[PBE+D3(BJ)] ordered In₀.₅Ga₀.₅S, free-standing 2D crystal, parallel-stacked bilayer, S on top of In (remark: doubtful): CBM depth below vacuum = 4.84 eV
[HSE06+D3(BJ)] SnS2, sheet, two layers, parallel, S over a deeper S: CBM depth below vacuum = 4.95 eV
[LDA] PtO₂ (platinum(IV) oxide), free-standing 2D crystal, two monolayers in the same orientation, oxygen above oxygen: CBM depth below vacuum = 5.39 eV
[PBEsol+D4] ordered In₀.₅Ga₀.₅Te, free-standing 2D crystal, double layer, interlayer rotation 180°, Te–Te eclipsed across the interface (remark: doubtful): CBM depth below vacuum = 3.90 eV
[vdW-DF-C09] WSeTe, free-standing 2D crystal, double layer, interlayer rotation 180°, Te at the Se top site (remark: doubtful): CBM depth below vacuum = 4.75 eV
[PBE+D3(BJ)] CdCl₂ (cadmium(II) chloride), free-standing 2D crystal, double layer, interlayer rotation 180°, Cl at the Cd top site: CBM depth below vacuum = 4.22 eV
[r2SCAN+D3(BJ)] BiSbSe₂Te, free-standing 2D crystal, parallel-stacked bilayer, Se on top of Te: CBM depth below vacuum = 4.63 eV
[PBE+D3(BJ)] InTe (indium monotelluride), free-standing 2D crystal, parallel-stacked bilayer, Te on top of In: CBM depth below vacuum = 4.03 eV
[HSE06@PBE] MoSe₂ (molybdenum diselenide), free-standing 2D crystal, 2L, θ = 0°, Se-over-hollow registry (remark: doubtful): CBM depth below vacuum = 3.54 eV
[HSE06] MgI₂ (magnesium iodide), free-standing 2D crystal, double layer, interlayer rotation 180°, I–I eclipsed across the interface: CBM depth below vacuum = 2.53 eV
[HSE06@PBE] WS₂ (tungsten disulphide), free-standing 2D crystal, double layer, interlayer rotation 180°, S–S eclipsed across the interface: CBM depth below vacuum = 3.51 eV
[PBE] PtSe₂ (platinum diselenide), free-standing 2D crystal: CBM depth below vacuum = 4.16 eV